## cubic FeSrO3, under uniaxial strain of +3% in the [001] direction
HISS results
D(E) averaged from about 0.2 eV below to about 0.2 eV above EF: 0.076 states/eV per atom
spin polarization near the Fermi level: 100 %
largest on-site spin moment: 3.751 μB
E_strain: 6.762 meV/atom
σ_uniaxial (tensile > 0): 6.168 GPa
measured: unstrained FeSrO3 (perovskite, Pm-3m): ordered moment = 2.7 μB (for Fe, 77 K, helical spin structure)

## VPd6In (P4/mmm)
optB88-vdW results
D(E) averaged from about 0.2 eV below to about 0.2 eV above EF: 0.588 states/eV per atom
spin polarization near the Fermi level: 54.49 %
largest on-site spin moment: 1.039 μB